Computed values

| Crystal | System | Theory | Remark | Highest-frequency Γ mode without LO–TO splitting [cm-1] |
|---|---|---|---|---|
| hexagonal TiB₂ | at 2.5 GPa | PBEsol | without LO-TO splitting | 914 |